Calculated properties

HSE06@PBE gives I at the Te position in pyrite-type MgTe2 (#205) (1 in 16) a calculated gap between filled and empty levels of 0.943 eV, a net spin moment of the cell of 1 μB and a largest spin moment on one atom of 0.274 μB.

PBE+D3(BJ) gives a neutral missing S atom (site 3 of 6) in Mo3WS6Se2 (#156) (36-atom cell) a calculated gap between filled and empty levels of 0.029 eV.

LDA gives InBNP (P3m1) a calculated gap between filled and empty levels of 0.000 eV.

PBE gives Si at the Sb position in In3As2Sb (#119) (1 in 5) a calculated gap between filled and empty levels of 0.000 eV.

r2SCAN+D3(BJ) gives a neutral P-on-Al antisite in cubic AlP (54-atom cell) a calculated gap between filled and empty levels of 0.043 eV.

LDA gives Si substituting for Ga (site 4 of 4) in Ga4AlAs5 (R3m) (1 in 16) a calculated gap between filled and empty levels of 0.000 eV.

HSE06 predicts that NiCsCl3 (#194) has a calculated gap between filled and empty levels of 4.118 eV and a largest spin moment on one atom of 1.662 μB. Experimentally, it has an ordered moment of 1 μB (hexagonal, for Ni, 1.6 K).

SCAN predicts that a neutral W interstitial in W2SeTe3 (#156) (24-atom cell) has a calculated gap between filled and empty levels of 0.000 eV.

PBEsol predicts that Te at the As position in CuAu-ordered Ga2SbAs (1 in 8) has a calculated gap between filled and empty levels of 0.000 eV.

LAK gives a neutral Hf-on-Sb antisite in HfSrSb2Te2 (#99) (24-atom cell) a calculated gap between filled and empty levels of 0.000 eV.

r²SCAN predicts that S substituting for Sb in In3P2Sb (P3m1) (1 in 4) has a calculated gap between filled and empty levels of 0.000 eV.

rev-vdW-DF2 gives Sb at the W position in WMoSe4 (#164) (1 in 6) a calculated gap between filled and empty levels of 0.000 eV.